TaN in I4_1md, #109, (001)-plane biaxial strain: +2%, cell clamped out of plane by DFT-r2SCAN -> effective mass of electrons 0.52 m0
ordered Cd0.5Zn0.5S in P3m1, #156, uniaxial strain ε = +2% along [0001] by PBE+D3+U -> effective mass of electrons 0.16 m0
ScTaO4 in Cmc2_1, #36 by DFT-PBEsol (remark: doubtful) -> effective mass of electrons 2.02 m0
Cd2Zn6S7Se in Cm, #8, +1.5% biaxial strain parallel to (010) by DFT-PBEsol -> effective mass of electrons 0.14 m0
HgPbSe2 in P3m1, #156 by DFT-PBEsol -> effective mass of electrons 0.13 m0
wolframite-type MgWO4, -2% biaxial strain parallel to (010) by mBJ -> effective mass of electrons 2.26 m0
ordered Sn0.5Si0.5O2 in P2, #3, -4.5% uniaxial deformation along [010], cell otherwise fixed by DFT-PBE -> effective mass of electrons 0.44 m0
K2PtC2 in P-3m1, #164, -1% biaxial strain parallel to (0001) by DFT-PBEsol (remark: doubtful: the differences between the cells may be largely numerical noise or rounding) -> effective mass of electrons 0.24 m0
ordered W0.25Mo0.75S2 in P-6m2, #187 by DFT (LDA) -> effective mass of electrons 0.54 m0
Be3ZnO4 in Amm2, #38 by DFT-PBE -> effective mass of electrons 0.47 m0
Bi2AlGaO6 in R3 by r2SCAN+rVV10 -> effective mass of electrons 0.49 m0
MgCdZn2O4 in Amm2, #38 by DFT-r2SCAN -> effective mass of electrons 0.23 m0
ordered In0.75Ga0.25P in Pmm2, #25, +1.5% biaxial strain parallel to (001) by DFT-PBEsol -> effective mass of electrons 0.06 m0
ordered W0.25Mo0.75Te2 in Pmm2, #25 by rVV10 (remark: doubtful) -> effective mass of electrons 0.53 m0
defect chalcopyrite CdAl2S4 in I-4, +2.4% biaxial strain in the (110) plane by DFT-PBEsol -> effective mass of electrons 0.26 m0
Sr3HfSnO7 in I4mm, +2.25% biaxial strain in the (001) plane, other dimensions held by revPBE -> effective mass of electrons 0.47 m0